HSE06+BSE run on rhombohedral RbIF₆ (space group R3̄m, #166) finished: binding energy of the lowest direct exciton = 2.309 eV, energy of the lowest bright exciton = 2.961 eV, refractive index at 589 nm with excitons = 1.726
DFT (PBEsol) run on tetragonal MgNb₂Si₂ (space group P4/mbm, #127) finished: theoretical band gap = 0.00 eV